DFT results

Formula, Symmetry, System, Theory, Mean density of states in a window of roughly ±0.4 eV centred on E_F [states/eV per atom]
AgZr2S4, Fd-3m, "Cl substituting for S (Cl_{S}), 1/32 substitution", PBEsol, 0.398